{"compound": "Ba2Au5Ga4", "space_group": "Fmmm, #69", "method": "r²SCAN", "intensity reflection coefficient at 450 nm [%]": 57, "intensity reflection coefficient at 550 nm [%]": 57, "intensity reflection coefficient at 633 nm [%]": 62, "intensity reflection coefficient at 650 nm [%]": 63}
{"compound": "Mg7Ga5", "space_group": "C2/m, #12", "method": "r²SCAN", "D(E_F) [per eV per atom]": 0.36}